Calculated properties

r2SCAN+rVV10 run on Mo(110), with half a layer of O in threefold hollows (2×1), C atom (bonded to 3 H and C) of intact adsorbed BuSH, coverage 0.89 per nm² (remark: at best metastable, as a reacted form is lower) finished: shortest C–H bond length = 1.09 Å, distance from C to its farthest bonded H neighbor = 1.10 Å, interatomic distance between bonded C atoms = 1.52 Å, z − z(top heavy atom of the adsorbate-free surface) = 2.7 Å
r2SCAN+rVV10 run on pristine aluminum (111) substrate, C atom (in C6H18HfN3; bonded to 3 H and N; one of 6 alike) of the adsorbed product of the step Hf(NMe2)4 → Hf(NMe2)3* + NMe2*, adsorbate coverage of 0.91 per nm² (remark: the product may have lower forms) finished: shortest C–H bond length = 1.09 Å, distance from C to its farthest bonded H neighbor = 1.10 Å, d(C–N) = 1.45 Å, z − z(top heavy atom of the adsorbate-free surface) = 4.5 Å
r2SCAN+rVV10 run on pristine platinum (111) substrate, C atom (in C2H6N; bonded to 3 H and N; one of 2 alike) of the adsorbed product of the step SiMe3(NMe2) → SiMe3* + NMe2*, adsorbate coverage of 0.94 per nm² (remark: the program warned about the relaxation's electronic state; the product may have lower forms) finished: shortest C–H bond length = 1.09 Å, distance from C to its farthest bonded H neighbor = 1.10 Å, d(C–N) = 1.47 Å, z − z(top heavy atom of the adsorbate-free surface) = 2.6 Å
r2SCAN+rVV10 run on Si(100)-(2×1), with one H on each dimer atom, C atom (in C9H17HfN2; bonded to 3 H and N; one of 4 alike) of the adsorbed product of the step Si-H* + HfCp(NMe2)3 → Si-Hf(C5H5)(NMe2)2* + HNMe2, coverage 0.85 per nm² (remark: the product may have lower forms) finished: shortest C–H bond length = 1.09 Å, distance from C to its farthest bonded H neighbor = 1.10 Å, d(C–N) = 1.45 Å, z − z(top heavy atom of the adsorbate-free surface) = 4.3 Å
r2SCAN+rVV10 run on dried a-SiO2 slab with a free OH coverage of 1.4 nm⁻² and strained Si exposed at the surface, C atom (in C2H5; bonded to 2 H and C, and to Si of the surface) of reacted GaEt3 (split into C4H10Ga (on O) and C2H5 (on Si)), adsorbate coverage of 0.69 per nm² (remark: one small patch, and a learned potential made the glass; the surface is metastable, as it has a lower form; other products may be lower) finished: shortest C–H bond length = 1.09 Å, distance from C to its farthest bonded H neighbor = 1.10 Å, interatomic distance between bonded C atoms = 1.53 Å, distance from adsorbate C to the bonded surface Si atom = 1.85 Å, z − z(top heavy atom of the adsorbate-free surface) = 0.2 Å
r2SCAN+rVV10 run on bare RuAl(110), C atom (in C2H5; bonded to 3 H and C, and to Ru of the surface; one of 2 alike) of reacted GaEt3 (split into C2H5Ga (on Al and Ru) and 2 × C2H5 (on Ru)), coverage 1.00 per nm² (remark: other products may be lower) finished: shortest C–H bond length = 1.09 Å, distance from C to its farthest bonded H neighbor = 1.19 Å, interatomic distance between bonded C atoms = 1.50 Å, distance from adsorbate C to the bonded surface Ru atom = 2.35 Å, z − z(top heavy atom of the adsorbate-free surface) = 2.5 Å
r2SCAN+rVV10 run on β-Si3N4(0001) surface with 6.0 NH2 and 6.0 NH groups per nm², C atom (bonded to 3 H and Zn; one of 2 alike) of intact adsorbed ZnMe2, adsorbate coverage of 0.67 per nm² finished: shortest C–H bond length = 1.09 Å, distance from C to its farthest bonded H neighbor = 1.10 Å, d(C–Zn) = 1.96 Å, z − z(top heavy atom of the adsorbate-free surface) = 2.4 Å
r2SCAN+rVV10 run on Ru(0001), with a quarter layer of O in hcp hollows (2×2), C atom (in C6H18HfN3; bonded to 3 H and N; one of 6 alike) of the adsorbed product of the step Hf(NMe2)4 → Hf(NMe2)3* + NMe2*, coverage 0.99 per nm² (remark: the product may have lower forms) finished: shortest C–H bond length = 1.09 Å, distance from C to its farthest bonded H neighbor = 1.11 Å, d(C–N) = 1.44 Å, z − z(top heavy atom of the adsorbate-free surface) = 2.3 Å